Computed values

With r2SCAN, we obtain for TiPtZn (P-62m) a resistivity–mean free path product along the worst axis of 27.8 ×10⁻¹⁶ Ω m² and a spin polarization of the current of 14 %.